Calculated properties

Compound	Space group	System	Theory	Remark	Result
Gd4O5	P42mc	-	DFT (r2SCAN)	-	volume per atom 17.7 Å3/atom
Ti4NiBe3 intermetallic	Im-3m	-	DFT (r2SCAN)	-	K0 138 GPa
ordered Ge0.25Si0.75	R-3	-	DFT (r2SCAN)	-	K0 85 GPa
ZrMnFe intermetallic	Cmcm	-	DFT (r2SCAN)	-	largest local moment 2.85 Bohr magnetons; Js 0.00 T; abs(P(EF)) 0.00 %; ferromagnetic stabilization energy relative to the lowest competing magnetic order -8 meV per magnetic atom
Fe4Pd intermetallic	I4/mmm	-	DFT (r2SCAN)	-	volume per atom 12.6 Å3/atom
NaMn4FeW2O12	P1	-	r2SCAN+U	-	shear modulus G 54 GPa; Young's modulus (Y) 144 GPa
Ca3NbO5 (calcium niobium oxide)	P2_1/c	-	DFT (r2SCAN)	-	magnetic moment 0.00 μB per atom
Cs2BaU2O7	I4/mmm	-	r2SCAN+U	-	density 7.13 g/cm^3; E_hull (compound itself excluded from the hull) -77 meV/atom
Mg2Sc2Te5 (magnesium scandium telluride)	P-1	-	r2SCAN+rVV10	-	calculated direct band gap 1.40 eV
Cu2CoSe3 (copper cobalt selenide)	C2/m	-	r2SCAN+rVV10	-	magnetic moment 0.00 μB per atom
Y3RuSb6 (yttrium ruthenium antimonide)	R-3m	-	r2SCAN+rVV10	-	magnetic moment 0.00 μB per atom
HfNb2O7 (hafnium niobium oxide)	P2_1/c	-	r2SCAN+rVV10	-	volume per atom 12.1 Å3/atom
CuGaGe2P4	I-4	no spin	r2SCAN+rVV10	-	density 4.35 g/cm^3; crystal binding energy relative to isolated atoms 3.93 eV per atom
LaFeO3 (lanthanum iron oxide)	Cmcm	-	hybrid DFT (HSE06)	-	calculated direct band gap 3.47 eV
CaMnFeNbN4 (102)	P-42_1m	-	DFT (r2SCAN)	-	specific surface energy 1.53 J/m2
SrMnAsF	P4/nmm	-	r2SCAN+U	-	magnetic moment 0.00 μB per atom
Li3CoRh2O6 (lithium cobalt rhodium oxide)	C2/m	-	r2SCAN+U	-	magnetic moment 0.00 μB per atom
BaMgVF6 (barium magnesium vanadium fluoride)	Pbcn	-	r2SCAN+U	the magnetic order is undecided	magnetic moment 0.00 μB per atom
MnNi4Al6 intermetallic	Immm	double counting: fixed, bands: pbesol, kelvin: 600	PBEsol+DMFT at 600 K with a fixed double counting	-	magnetic-ion share of the DMFT DOS at the gap edge where that share is smaller (0 if gapless or if a wide band sets the gap) 0.00 %
ZnGaSi2P4	P1	-	r2SCAN+rVV10	-	formation energy per atom -0.34 eV per atom
TiGeSi	Cmcm	-	DFT (r2SCAN)	-	shear modulus G 95 GPa; Young's modulus (Y) 227 GPa
TiVMoSe5 (titanium vanadium molybdenum selenide)	P-1	-	r2SCAN+rVV10	-	largest local moment 2.13 Bohr magnetons; Js 0.00 T; abs(P(EF)) 42 %; ferromagnetic stabilization energy relative to the lowest competing magnetic order -12 meV per magnetic atom
LaY2P3 (lanthanum yttrium phosphide)	P2_1/m	-	r2SCAN+rVV10	-	volume per atom 24.4 Å3/atom
HoGaBr6 (holmium gallium bromide)	C2/c	-	r2SCAN+rVV10	4f moments left out	magnetic moment 0.00 μB per atom